Computed values

When Ga2 La1 Ni2 in Fddd is calculated with r²SCAN, the computed band gap is 0.00 eV. When HfVF6 in Fm-3m is calculated with HSE, the computed band gap is 3.94 eV. When Sb5 Se1 in Imm2 is calculated with r²SCAN+rVV10, the elastic stiffness constant C11 is 82.0 GPa, the elastic stiffness constant C12 is 61.9 GPa, the elastic stiffness constant C13 is -0.5 GPa, the elastic stiffness constant C22 is 64.6 GPa, the elastic stiffness constant C23 is -0.2 GPa and the elastic stiffness constant C33 is 121 GPa. When La5 O24 Y11 in P1 is calculated with r²SCAN, the mean atoms-in-molecules (AIM) charge on La is 2.09 e, the mean atoms-in-molecules (AIM) charge on Y is 2.21 e and the mean atoms-in-molecules (AIM) charge on O is -1.45 e. When RbCu2MnCl8 in P-1 is calculated with r²SCAN+U+rVV10, the distance to the convex hull is 59 meV atom⁻¹ and the density ρ is 3.12 g cm⁻³. We ran r²SCAN on Ca2GeSiN4 in I-4 and found that its energy separation ΔE to the next valence band is 0.00 eV. We ran r²SCAN on Ce2 Pb1 Zn5 in Cmcm and found that its first-neighbor distance r(Zn–Zn) is 2.54 Å, its minimum Zn–Pb interatomic distance is 2.72 Å and its minimum Ce–Zn interatomic distance is 3.09 Å. When Au2 Ba1 Ga1 in Pmmn is calculated with r²SCAN, the reflectivity at 450 nm is 51 %, the reflectivity at 550 nm is 58 %, the reflectivity at 633 nm is 58 % and the reflectivity at 650 nm is 59 %.